Simulation summary

CsNaPdI2Br4 [I-4m2]
functional: PET-MAD-S 1.6 (machine-learned potential)
cell volume per atom: 35 Å³/atom